{"compound": "hexagonal Ga3NiSc3Si2", "space_group": "P-62m, no. 189", "method": "LAK", "density of states within about 0.2 eV of the Fermi level [states/eV per atom]": 0.415}
{"compound": "rhombohedral rhenium diboride", "space_group": "R-3m, no. 166", "method": "BEEF-vdW", "density of states within about 0.2 eV of the Fermi level [states/eV per atom]": 0.300}
{"compound": "tetragonal Pd2PtMg3", "space_group": "P4/mmm, no. 123", "method": "HISS", "remark": "doubtful", "density of states within about 0.2 eV of the Fermi level [states/eV per atom]": 0.176}
{"compound": "hexagonal Hf4AsC2S", "space_group": "P-6m2, no. 187", "system": "in the Hf4AuC2S lattice", "method": "HSE03", "density of states within about 0.2 eV of the Fermi level [states/eV per atom]": 0.241}
{"compound": "trigonal HfSTe", "space_group": "P-3m1, no. 164", "method": "r²SCAN+rVV10+SOC", "density of states within about 0.2 eV of the Fermi level [states/eV per atom]": 0.260}
{"compound": "orthorhombic AlPt2", "space_group": "Cmc21, no. 36", "method": "PBEsol", "density of states within about 0.2 eV of the Fermi level [states/eV per atom]": 0.492, "shear modulus (Hill average) [GPa]": 46.54, "Young's modulus (Hill average) [GPa]": 130.1, "Poisson's ratio (Hill average)": 0.397, "longitudinal speed of sound in a polycrystal [km/s]": 4.210, "transverse speed of sound in a polycrystal [km/s]": 1.738}
{"compound": "hexagonal IrY3Mg3Si2", "space_group": "P-62m, no. 189", "method": "SCAN", "density of states within about 0.2 eV of the Fermi level [states/eV per atom]": 0.458}
{"compound": "orthorhombic MoW2V2Ta", "space_group": "Amm2, no. 38", "system": "in the TaNb2W2Mo lattice", "method": "r²SCAN+SOC", "density of states within about 0.2 eV of the Fermi level [states/eV per atom]": 1.018}
{"compound": "cubic GaCuPdIr", "space_group": "F-43m, no. 216", "method": "PBEsol", "density of states within about 0.2 eV of the Fermi level [states/eV per atom]": 0.356, "mean Fermi velocity [10⁵ m/s]": 5.598, "shear modulus (Hill average) [GPa]": 72.03, "Young's modulus (Hill average) [GPa]": 194.9, "elastic constant C11 [GPa]": 268.3, "elastic constant C12 [GPa]": 196.4}
{"compound": "rhombohedral Nb3BeTa2", "space_group": "R-3m, no. 166", "method": "mBEEF", "density of states within about 0.2 eV of the Fermi level [states/eV per atom]": 0.884}
{"compound": "trigonal In2AuPd", "space_group": "P-3m1, no. 164", "system": "ε_biax = +1.5% in the (0001) plane", "method": "r²SCAN-L", "density of states within about 0.2 eV of the Fermi level [states/eV per atom]": 0.430, "mean Fermi velocity [10⁵ m/s]": 9.066, "energy relative to the unstrained cell [meV/atom]": 4.998, "mean in-plane stress, positive in tension [GPa]": 1.908}
{"compound": "orthorhombic Mo6NbW", "space_group": "Amm2, no. 38", "method": "PBEsol", "density of states within about 0.2 eV of the Fermi level [states/eV per atom]": 0.563, "shear modulus (Hill average) [GPa]": 116.0, "Young's modulus (Hill average) [GPa]": 304.9, "Poisson's ratio (Hill average)": 0.314, "longitudinal speed of sound in a polycrystal [km/s]": 6.144, "transverse speed of sound in a polycrystal [km/s]": 3.198}
{"compound": "rhombohedral Ga2Ti3", "space_group": "R-3m, no. 166", "method": "WC", "density of states within about 0.2 eV of the Fermi level [states/eV per atom]": 0.825, "spin polarisation near the Fermi level [%]": -14.72, "largest spin moment on one atom [μB]": 0.479}
{"compound": "trigonal MnNa2O2", "space_group": "P-3m1, no. 164", "method": "LDA", "density of states within about 0.2 eV of the Fermi level [states/eV per atom]": 0.535, "spin polarisation near the Fermi level [%]": 69.78, "largest spin moment on one atom [μB]": 3.684}
{"compound": "cubic GaRh2Mn", "space_group": "Fm-3m, no. 225", "method": "optB86b-vdW", "density of states within about 0.2 eV of the Fermi level [states/eV per atom]": 0.670, "mean Fermi velocity [10⁵ m/s]": 2.164, "spin polarisation near the Fermi level [%]": 84.96, "largest spin moment on one atom [μB]": 3.386}
{"compound": "TiPd", "space_group": "P4/nmm", "method": "MS-B86bl", "density of states within about 0.2 eV of the Fermi level [states/eV per atom]": 1.079}